compound, case, theory, remark, "E(+2/+1) − EV, with EV of amorphous InGaZnO4 [eV]"
near-interface N_O in an a-SiO2/a-InGaZnO4 stack, at a depth of 1.1 Å in amorphous InGaZnO4 from interface 2, TASK, one site in one model; a metastable level in HSE06; the glass itself may hold the carrier; includes a wider rearrangement of the stack; the same calculation in HSE06 missed its lab check, 0.60